DFT results

ZnGaInO$_{4}$ (P2/m), W$_{\mathrm{In}}$–Vac$_{\mathrm{In}}$, Ga and Zn ordered in rows, charge +1, spin 1/2, on the In site with 6 O at a mean 2.19 Å and the In site with 6 O at a mean 2.19 Å, about C1 symmetry, nucleus: In with 6 O at 2.14 to 2.22 Å, 5.06 Å from the atom with the most spin / DD-PBE0 on HSE06 geometries (remark: the sign means little, as η is near 1) / e²Qq/h of ¹¹⁵In 156 MHz
bixbyite In$_{2}$O$_{3}$, Vac$_{\mathrm{In}}$, charge -2, spin 1/2, on the In site with 6 O at a mean 2.19 Å, about C1 symmetry, nucleus: In with 6 O at 2.15 to 2.20 Å, 2.2 Å from the atom with the most spin / DFT-HSE06 (remark: this charge is never the stable one) / e²Qq/h of ¹¹⁵In 171 MHz / quadrupolar asymmetry parameter η$_{Q}$ 0.11 / net unpaired spin inside the atomic Voronoi polyhedron -0.006 electrons / l = 0 projected spin population in the atom's PAW sphere -0.006 electrons / atomic p spin population ρ$_{p}$ (PAW sphere) -0.006 electrons / d-projected spin magnetization within the atom's PAW sphere 0.003 electrons